Simulation summary

Compound	Symmetry	Case	Functional	Calculated Eg [eV]
Mo₄Te₃	#166	-	HSE	0.00
ZnHg₂Te₃	#5	-	r2SCAN+SOC	0.78
CsCl-type MoTa	-	+1.8% shear strain between [001] and [110]	GGA-PBEsol	0.00
Co₆TaTi	#123	+3% uniaxial strain along [100], other dimensions held	GGA-PBEsol	0.00